DFT results

Y4Zr4Pb3Sb (#107)
functional: DFT (r2SCAN)
remark: doubtful
energy of mixing from YZrPb and YZrSb in the P4/nmm structure: -1.575 meV/atom